Calculations on YRu<sub>2</sub>P<sub>2</sub> [I4/mmm] (uniaxial strain ∥ [001]: -2%) with DFT-r2SCAN yield a lattice constant a of 4.048 Å, a lattice constant c of 9.379 Å, a density of 7.626 g/cm³, a mean distance to the nearest neighbour of 2.490 Å, a shortest distance from Ru to its first shell of neighbours of 2.339 Å and a longest distance from Ru to its first shell of neighbours of 2.339 Å.

With SevenNet-0 (machine-learned potential), we obtain for ordered AlP<sub>0.25</sub>As<sub>0.75</sub> [Cm] an elastic Debye temperature of 389.5 K.

With PET-MAD-S 1.6+D3(BJ) (machine-learned potential), we obtain for ordered Sn<sub>0.5</sub>Ge<sub>0.5</sub>O<sub>2</sub> [Pnc2] (+3% isotropic strain within the (001) plane) an energy relative to the unstrained cell of 22.45 meV/atom and a mean in-plane stress, positive in tension of 11.31 GPa.

With DFT (LDA), we obtain for MgZnNBr [R3m] (at 0.5 GPa) a mean electron effective mass of 0.15 electron masses.